Simulation summary

Compound; Symmetry; System; Functional; Remark; Result
C4O2Se4; P21/c, no. 14; at 3 GPa; rVV10; -; cell volume per atom 16 Å³ per atom
hexagonal ZrO; P-62m; +1% biaxial strain in the (0001) plane; HSE06; -; calculated E_gap 0.0 eV
RuCoAg2Al6; P3m1, no. 156; -3.6% (10-10) biaxial strain; r²SCAN+rVV10+SOC; -; cell volume per atom 15 Å³ per atom
Ba3FeTa2O9; P-3m1, no. 164; -1.5% (0001) biaxial strain; r2SCAN; -; "maximum spin magnetic moment on a single atom 3.675 μ_B; strain-induced change in total energy 6.213 meV per atom; half-trace of the in-plane stress tensor (compression negative) -4.979 GPa"
MnPd9Au2; P4/mmm, no. 123; -; PET-OMat-S (machine-learned potential); -; ΔEf -0.1 eV atom⁻¹
Ag2SiSe3; Cc, no. 9; -; TASK; -; hole effective mass mh* harmonically averaged over directions 0.534 m₀
Mg2SnCdS4; C2/m, no. 12; cell parameters taken from Mg2SnCdSe4; PET-MAD-S 1.6 (machine-learned potential); -; "Voigt–Reuss–Hill shear modulus 22.67 GPa; VRH-averaged elastic modulus E 56.67 GPa; Poisson's ratio (Voigt–Reuss–Hill average) 0.250; speed of sound (longitudinal, polycrystalline) 4.283 km/s; vt (polycrystal) 2.474 km/s; elastic-constant Debye temperature TD 288.1 K"
LiNbIrAl; F-43m; -; r2SCAN; doubtful: the gap is so narrow that the bands may be inverted; conduction-band effective mass 0.26 m₀